Q: What does DFT (PBEsol) give for CSi3(11-20) surface (R3m) (8.3 Å film)?
A: The density of states within about 0.2 eV of the Fermi energy is 0.284 states/eV per atom.